When the ($\mathrm{Al_{Si}}$ + $\mathrm{C_{Si}}$) complex in alpha-quartz SiO$_{2}$ (space group P3$_{2}$21, trigonal) (charge +1, spin 1, about C1 symmetry, nucleus: O with 1 Si at 1.60 Å and 1 Al at 1.68 Å, 5.17 Å from the atom with the most spin) is calculated with r²SCAN on HSE06 geometries, the oxygen-17 quadrupole coupling constant (QCC) is -3.06 MHz and the site spin magnetisation (Voronoi-cell integration) is 0.116 electrons.

We ran DFT-HSE06 on the ($\mathrm{Si_{Hf}}$ + $\mathrm{N_{i}}$) complex in monoclinic HfO$_{2}$ (charge 0, spin 1/2, about C1 symmetry, nucleus: O with 1 N at 1.33 Å and 2 Hf at 2.14 to 2.15 Å, 1.33 Å from the atom with the most spin) (remark: this charge is never the stable one; the sign means little, as η is near 1) and found that its oxygen-17 quadrupole coupling constant (QCC) is -10.9 MHz and its η$_{EFG}$ is 0.92.

When a $\mathrm{Cu_{i}}$ center in α-Al$_{2}$O$_{3}$ (charge 0, spin 1/2, about C1 symmetry, nucleus: O with 4 Al at 1.80 to 2.21 Å and 1 Cu at 2.22 Å, 2.21 Å from the atom with the most spin) is calculated with r²SCAN on HSE06 geometries (remark: this charge is never the stable one), the oxygen-17 quadrupole coupling constant (QCC) is 2.07 MHz and the site spin magnetisation (Voronoi-cell integration) is 0.105 electrons.